Simulation summary

HSE06 on r2SCAN geometries run on a-In–Ga–Zn–O with cation ratio In:Ga:Zn = 5:1:3, Zn atom (bonded to 4 O; 3.96 Å from the defect) at an O vacancy (charge 0; the missing O was bonded to 4 In; nearest metals In at 1.8 Å, In at 1.9 Å, In at 1.9 Å, In at 3.6 Å and In at 3.7 Å) (remark: such values missed their lab check; a learned potential made the glass) finished: ⁶⁷Zn NQCC (C_Q) = 18.7 MHz
ωB97M-V//ωB97X-D3(BJ) run on gaseous Co(CF3)(CO)4, name: tetracarbonyl(trifluoromethyl)cobalt (remark: not checked against measurements; the double hybrid and the other functionals disagree) finished: vertical ionisation energy (VIE) = 8.81 eV, first adiabatic ionization energy = 7.91 eV, vertical electron affinity = 0.31 eV, adiabatic electron affinity (AEA) = 1.12 eV, negative-ion vertical detachment energy = 2.18 eV